Computed values

## elementary step *HCOOH → *COOH + *H on Rh(211) in the presence of 1.7 adsorbed MeCp per nm², slab area 1.78 × 10⁻¹⁴ cm² per cell
harmonic transition-state theory on r2SCAN+rVV10//rev-vdW-DF2 results
remark: the same calculation in rev-vdW-DF2 missed its lab check on clean surfaces' barriers; the layer has a lower arrangement that the search missed; no saddle, as the path falls straight to the products; the slab's lower magnetic state isn't used
log10 of the forward rate constant in s⁻¹ (200 °C): 13.0
log10 of the forward rate constant in s⁻¹ (300 °C): 13.1
log10 of the forward rate constant in s⁻¹ (400 °C): 13.1
log10 of the backward rate constant in s⁻¹ (300 °C, per site at unit coverages): 5.2

## H<sub>2</sub>* dissociation to 2 H* on Ru(10-15) pre-covered with 14.8 H atoms/nm², slab area 1.35 × 10⁻¹⁴ cm² per cell
harmonic transition-state theory on rev-vdW-DF2 results
remark: this method missed its lab check on clean surfaces' barriers; an adsorbed state may be short-lived; it may split as it lands; the layer has a lower arrangement that the search missed
log10 of the forward rate constant in s⁻¹ (200 °C): 12.9
log10 of the forward rate constant in s⁻¹ (300 °C): 12.9
log10 of the forward rate constant in s⁻¹ (400 °C): 13.0

## reaction Ir(MeCp)(cod)* + O* → Ir(MeCp)* + cyclo[CH(O)CH2CH2CHCHCH2CH2CH]* on Ir(111) precovered with 7.4 O per nm², 1.61 nm² cell, cod: 1,5-cyclooctadiene
harmonic transition-state theory on RPBE//rev-vdW-DF2 results
remark: includes a transfer of charge that depends on the cell, and is probably overstated; DFT didn't follow the whole path; may be too fast, as any rise to the separated fragments isn't counted
log10 of the forward rate constant in s⁻¹ (200 °C, per site at unit coverages): -12.4
log10 of the forward rate constant in s⁻¹ (300 °C, per site at unit coverages): -7.8
log10 of the forward rate constant in s⁻¹ (400 °C, per site at unit coverages): -4.6

## reaction SiCl* + H* → HCl* + Si* on Ni/Si-terminated NiSi(010) (axes b < a < c)
harmonic transition-state theory on r2SCAN+rVV10//rev-vdW-DF2 results
remark: the same calculation in rev-vdW-DF2 missed its lab check on barriers; only an estimate, as no saddle converged
log10 of the forward rate constant in s⁻¹ (200 °C, per site at unit coverages): -4.0
log10 of the forward rate constant in s⁻¹ (300 °C, per site at unit coverages): -0.7
log10 of the forward rate constant in s⁻¹ (400 °C, per site at unit coverages): 1.6
log10 of the backward rate constant in s⁻¹ (300 °C, per site at unit coverages): 13.1

## surface reaction MoOCl<sub>3</sub>(ads) + H(ads) → MoOCl<sub>2</sub>(ads) + HCl(ads) on Mo(110) bearing 10.7 preadsorbed H per nm², slab area 1.12 × 10⁻¹⁴ cm² per cell
harmonic transition-state theory on r2SCAN+rVV10//rev-vdW-DF2 results
remark: the same calculation in rev-vdW-DF2 missed its lab check on clean surfaces' barriers; it may split as it lands; the barrier may be too high, as the path starts above the reactants' lowest state; the path's real top is probably higher; only an estimate, as no saddle converged; may be too fast, as any rise to the separated fragments isn't counted
log10 of the forward rate constant in s⁻¹ (200 °C, per site at unit coverages): -12.5
log10 of the forward rate constant in s⁻¹ (300 °C, per site at unit coverages): -7.5
log10 of the forward rate constant in s⁻¹ (400 °C, per site at unit coverages): -4.0

## Mo(PF<sub>3</sub>)<sub>6</sub>* splitting into Mo(PF<sub>3</sub>)<sub>5</sub>* and PF<sub>3</sub>* on the (112) facet of tetragonal MoSi<sub>2</sub>, Si-terminated, with 3.6 CH<sub>3</sub> per nm² preadsorbed, slab area 1.65 × 10⁻¹⁴ cm² per cell
harmonic transition-state theory on rev-vdW-DF2 results
remark: this method missed its lab check on clean surfaces' barriers; the barrier may be too high, as the path starts above the reactants' lowest state; only an estimate, as no saddle converged; may be too fast, as any rise to the separated fragments isn't counted
log10 of the forward rate constant in s⁻¹ (200 °C): -5.2
log10 of the forward rate constant in s⁻¹ (300 °C): -1.8
log10 of the forward rate constant in s⁻¹ (400 °C): 0.5
log10 of the reaction probability per collision from the gas (300 °C, if the layer doesn't block it): -15.2

## the reaction Al(CH3CH(CH2)CH3)(Cp)* → Al(Cp)* + CH3CH(CH2)CH3* on Al/Cu-terminated θ-CuAl2(101)
harmonic transition-state theory on RPBE//rev-vdW-DF2 results
log10 of the forward rate constant in s⁻¹ (200 °C): 6.6
log10 of the forward rate constant in s⁻¹ (300 °C): 7.6
log10 of the forward rate constant in s⁻¹ (400 °C): 8.4
log10 of the backward rate constant in s⁻¹ (300 °C, per site at unit coverages): 2.4

## reaction Hf(CH3)2Cp2* → Hf(CH3)2(Cp)* + (Cp)* on Hf/N-terminated HfN(100)
harmonic transition-state theory on RPBE//rev-vdW-DF2 results
remark: an adsorbed state has a lower form, perhaps behind a barrier; the saddle is mainly another motion than the bond's breaking; the reactant is unbound in this method, so this means little
log10 of the forward rate constant in s⁻¹ (200 °C): -5.0
log10 of the forward rate constant in s⁻¹ (300 °C): -1.9
log10 of the forward rate constant in s⁻¹ (400 °C): 0.2